Relaxed structures from a DFT study of Mg on Ga's site next to N on P's site in GaP (F-43m)

They can include metastable forms, forms that only their symmetry keeps from distorting, and reference structures, such as a clean host or a free molecule. Many lattices were held, and may come from another functional. Learned potentials proposed many of the starting structures, and made any amorphous part.

A supercell with the defect (107 Ga, 1 Mg, 1 N and 107 P atoms, charge -1), relaxed in r2SCAN:
216
Lattice="0 0 16.3558 0 16.3559 0 -16.3559 0 0" pbc="T T T"
Ga -13.661 2.696 0.023
Ga -8.173 2.722 0.002
Ga -0.002 5.44 0.003
Ga -10.904 5.452 0.004
Ga -5.454 5.453 0
Ga -13.634 8.183 0.002
Ga -8.169 8.187 0.003
Ga -2.721 8.18 0.004
Ga -10.903 10.902 0
Ga -5.424 10.932 0.005
Ga -8.176 13.635 0.004
Ga -10.917 16.354 0.002
Ga -2.58 13.776 0.227
Mg -0.251 16.103 0.253
P -15.012 1.346 1.373
P -4.011 1.292 1.361
P -9.542 1.361 1.362
P -12.272 4.084 1.357
P -6.788 4.063 1.367
P -1.36 4.072 1.361
P -14.995 6.814 1.362
P -9.535 6.821 1.365
P -4.086 6.814 1.364
P -12.293 9.568 1.367
P -6.798 9.558 1.362
P -1.363 9.55 1.363
P -15.064 12.346 1.36
P -9.543 12.27 1.363
P -4.057 12.299 1.376
P -12.285 14.996 1.36
P -6.806 14.993 1.363
N -1.468 14.888 1.468
Ga -0.227 13.775 2.58
Ga -2.58 16.129 2.58
Ga -13.644 0.035 2.721
Ga -16.322 2.713 2.722
Ga -10.91 2.724 2.724
Ga -5.399 2.674 2.713
Ga -13.632 5.447 2.724
Ga -8.166 5.439 2.722
Ga -2.714 5.441 2.714
Ga -10.917 8.19 2.722
Ga -5.451 8.177 2.724
Ga -0.004 8.18 2.721
Ga -8.179 10.906 2.724
Ga -2.736 10.903 2.736
Ga -13.682 10.958 2.712
Ga -10.915 13.642 2.714
Ga -5.453 13.62 2.736
Ga -8.176 16.352 2.721
P -1.361 1.292 4.01
P -15.064 14.996 4.01
P -12.258 1.36 4.1
P -6.804 1.356 4.08
P -14.996 4.098 4.101
P -9.539 4.086 4.086
P -4.078 4.076 4.078
P -12.27 6.818 4.086
P -6.812 6.81 4.087
P -1.364 6.814 4.086
P -9.546 9.544 4.086
P -4.095 9.535 4.094
P -15 9.553 4.079
P -12.281 12.278 4.077
P -6.821 12.262 4.094
P -1.377 12.299 4.057
P -9.543 14.992 4.086
P -4.057 14.979 4.057
Ga 0.001 0.002 5.431
Ga -13.629 2.727 5.45
Ga -8.171 2.721 5.444
Ga -2.713 2.675 5.398
Ga -5.444 5.442 5.444
Ga -10.904 5.452 5.448
Ga -13.635 8.185 5.444
Ga -8.18 8.176 5.449
Ga -10.915 10.912 5.443
Ga -0.006 10.932 5.424
Ga -13.682 13.644 5.398
Ga -5.424 16.351 5.424
Ga -10.903 0 5.454
Ga -0.001 5.453 5.454
Ga -2.725 8.177 5.45
Ga -5.455 10.901 5.454
Ga -8.18 13.632 5.45
Ga -2.736 13.62 5.453
P -14.996 1.36 6.808
P -9.535 1.36 6.814
P -4.08 1.356 6.803
P -12.266 4.09 6.815
P -6.811 4.086 6.811
P -1.367 4.063 6.788
P -14.995 6.821 6.814
P -9.541 6.815 6.814
P -4.087 6.81 6.812
P -12.27 9.545 6.811
P -6.818 9.538 6.818
P -1.363 9.557 6.798
P -15 12.276 6.803
P -9.546 12.269 6.812
P -4.095 12.261 6.821
P -12.293 14.989 6.788
P -6.798 14.993 6.798
P -1.363 14.992 6.806
Ga -10.903 2.724 8.177
Ga -5.444 2.721 8.171
Ga -0.002 2.722 8.173
Ga -2.722 5.439 8.166
Ga -13.632 5.452 8.177
Ga -8.176 5.45 8.176
Ga -10.906 8.18 8.176
Ga -5.449 8.176 8.179
Ga -0.003 8.187 8.169
Ga -13.635 10.912 8.17
Ga -8.18 10.907 8.179
Ga -2.724 10.905 8.179
Ga -10.917 13.634 8.166
Ga -5.451 13.632 8.179
Ga -0.004 13.635 8.176
Ga -13.634 16.354 8.173
Ga -8.169 16.353 8.168
Ga -2.721 16.352 8.176
P -12.268 1.361 9.538
P -6.814 1.36 9.535
P -1.362 1.36 9.542
P -14.995 4.088 9.539
P -9.54 4.088 9.54
P -4.085 4.085 9.539
P -12.267 6.816 9.54
P -6.814 6.814 9.541
P -1.365 6.82 9.536
P -14.995 9.542 9.534
P -9.541 9.542 9.541
P -4.087 9.543 9.546
P -12.27 12.27 9.538
P -6.812 12.269 9.545
P -1.364 12.269 9.542
P -14.995 14.994 9.542
P -9.536 14.991 9.535
P -4.086 14.992 9.542
Ga -5.453 0 10.903
Ga -13.637 2.719 10.91
Ga -8.177 2.724 10.903
Ga -2.723 2.723 10.91
Ga -10.905 5.451 10.905
Ga -5.448 5.452 10.904
Ga -0.004 5.451 10.904
Ga -13.632 8.179 10.903
Ga -8.176 8.179 10.905
Ga -2.722 8.189 10.917
Ga -10.904 10.908 10.904
Ga -5.444 10.912 10.914
Ga -0.001 10.902 10.903
Ga -13.632 13.632 10.909
Ga -8.166 13.634 10.917
Ga -2.714 13.642 10.915
Ga -10.904 16.352 10.904
Ga -0.002 16.353 10.916
P -14.995 1.36 12.277
P -9.539 1.361 12.268
P -4.1 1.36 12.258
P -12.268 4.088 12.268
P -6.815 4.09 12.266
P -1.357 4.084 12.272
P -14.995 6.817 12.268
P -9.54 6.816 12.267
P -4.085 6.817 12.27
P -12.266 9.541 12.265
P -6.811 9.544 12.27
P -1.367 9.568 12.293
P -14.995 12.255 12.257
P -9.538 12.27 12.27
P -4.078 12.278 12.28
P -12.272 14.999 12.271
P -6.788 14.989 12.293
P -1.36 14.995 12.284
Ga -2.721 0.034 13.644
Ga -10.91 2.719 13.637
Ga -5.449 2.726 13.629
Ga -13.637 5.446 13.637
Ga -2.723 5.446 13.633
Ga -8.177 5.452 13.632
Ga -10.903 8.179 13.632
Ga -5.444 8.185 13.635
Ga -0.002 8.183 13.634
Ga -13.629 10.906 13.629
Ga -8.17 10.911 13.635
Ga -16.321 13.634 13.643
Ga -10.909 13.632 13.632
Ga -8.173 16.354 13.634
Ga -0.022 2.695 13.661
Ga -2.712 10.958 13.681
Ga -5.398 13.643 13.681
Ga -13.661 16.333 13.66
P -1.372 1.344 15.012
P -12.278 1.361 14.995
P -6.808 1.36 14.996
P -14.995 4.079 14.995
P -9.539 4.088 14.995
P -4.1 4.098 14.996
P -12.268 6.817 14.995
P -6.814 6.821 14.995
P -1.362 6.814 14.995
P -14.996 9.548 14.995
P -9.535 9.542 14.995
P -4.08 9.553 15
P -12.258 12.256 14.995
P -6.804 12.276 15
P -15.012 14.983 15.01
P -9.542 14.994 14.995
P -1.36 12.346 15.064
P -4.011 14.995 15.064
Ga -2.721 2.712 16.321
Ga -13.644 13.635 16.32
Ga -5.431 0.002 16.354
Ga 0.002 10.925 16.354
